- manganese palladium telluride (Mn2PdTe4) (space group C2/m): HSE calculated energy band gap 0.00 eV
- Cs3Rb3Te2Se4 (space group P-62m): HSE calculated direct gap Eg^dir 1.70 eV, bandgap calculated with spin–orbit coupling (SOC) 1.22 eV, calculated smallest direct gap including spin–orbit coupling (SOC) 1.64 eV
- vanadium nitride (V32N3) (space group P2/m): r²SCAN incompressibility 208 GPa
- KNa4Cl5 (space group R-3m): r²SCAN nearest-neighbour Na–Cl distance 2.82 Å, nearest-neighbour K–Cl distance 3.07 Å
- Y2GeBr2 (space group P-3m1): r²SCAN+rVV10 ⟨q_Bader⟩(Y) 1.82 e, ⟨q_Bader⟩(Ge) -2.11 e, ⟨q_Bader⟩(Br) -0.77 e
- intermetallic Mg4Rh3Au (space group R-3m): r²SCAN CIELAB lightness 83, redness (a*) -2, color parameter b* 7, CIELAB chroma 8
- intermetallic Sr3AuIn3 (space group C2/m): r²SCAN E_form -0.61 eV per atom
- strontium metavanadate (space group C2/m): r²SCAN ΔE(VB1–VB2) 0.21 eV